Calculations on a (061) slab of orthorhombic ThTe2S [Cmcm] with r2SCAN+rVV10 (remark: perhaps lowered by a distortion) yield a surface energy per unit area of 0.26 J/m². With DFT-r2SCAN, we obtain for a (0001) slab of rhombohedral Zn7Ta6 [R-3m] a surface energy per unit area of 2.25 J/m². Calculations on a (302) slab of orthorhombic In2PbS4 [Pnma] with DFT-r2SCAN yield a surface energy per unit area of 0.43 J/m². With r2SCAN+rVV10, we obtain for the (11-23) surface of NaGeN [R3m] (remark: may be polar) a surface energy per unit area of 1.08 J/m². Calculations on a (100) slab of tetragonal BeSiB2As4 [I-4] with DFT-r2SCAN yield a surface energy per unit area of 1.56 J/m². With r2SCAN+U, we obtain for a (110) slab of cubic FeRbCs2F6 [Fm-3m] a surface energy per unit area of 0.33 J/m². With DFT-r2SCAN, we obtain for the (10-1) surface of ScNbO4 [P21] a surface energy per unit area of 1.00 J/m². Calculations on the (10-11) surface of Rb2BaPb2UO9 [P-3c1] with DFT-r2SCAN (remark: may be polar) yield a surface energy per unit area of 0.90 J/m². With DFT-r2SCAN, we obtain for a (001) slab of orthorhombic GaNi2O4 [Pmma] a surface energy per unit area of 1.50 J/m². With r2SCAN+rVV10, we obtain for a (21-31) slab of rhombohedral Cd3Hg3RbGeAs3S12 [R3] a surface energy per unit area of 0.53 J/m². With DFT-r2SCAN, we obtain for a (331) slab of cubic Zn7MgO8 [F-43m] (remark: may be polar) a surface energy per unit area of 1.50 J/m². Calculations on a (100) slab of rock salt germanium selenide with DFT-r2SCAN yield a surface energy per unit area of 0.16 J/m². With DFT-r2SCAN, we obtain for a (0001) slab of trigonal Ru4Mn2N [P-3m1] a surface energy per unit area of 2.30 J/m². With DFT-PBEsol, we obtain for a (21-30) slab of hexagonal Al3IrTa2 [P63/mmc] a surface energy per unit area of 2.28 J/m². Calculations on a (20-1) slab of monoclinic Pb2Te7O16 [C2] with DFT-r2SCAN yield a surface energy per unit area of 0.21 J/m². With r2SCAN+rVV10, we obtain for a (012) slab of orthorhombic MgCs2GeTe4 [Fddd] a surface energy per unit area of 0.23 J/m².